Simulation summary

HSE06 at r2SCAN's lattice run on α-quartz SiO2 [P3221], F–B complex (F(i)–B(Si)), charge -1, C1 symmetry, local vibrational mode: the highest of 4, mainly a stretch of O-B (remark: its lab check passed, but had no case like this) finished: harmonic frequency = 1395 cm⁻¹
PBEsol run on Si(001)-2×1 with adsorbed H on all spectator sites, band of the bend of SiH bonded to Ge and two Si (2 modes per cell) at the reacting site after the step GeH4(g) → GeH3* + H* (at the two atoms of one dimer (bare Si and bare Ge)), 2.4 nm² cell (remark: the product may have lower forms) finished: ω_harm (intensity-weighted mean) = 585 cm⁻¹
rev-vdW-DF2 run on hydroxylated monoclinic HfO2(-111) with terminal and bridging OH densities of 2.3 and 2.3 nm⁻² respectively, band of the skeletal bend at Mo bonded to five C and O (mixed with the skeletal bend at O bonded to C and Hf; the highest in wavenumber of 3 such; one mode per cell) at the reacting site after the step Mo(CO)6 → Mo(CO)5* + CO, 1.3 nm² cell (remark: such values missed their lab check in r2SCAN+rVV10; the product may have lower forms) finished: harmonic vibrational frequency = 632 cm⁻¹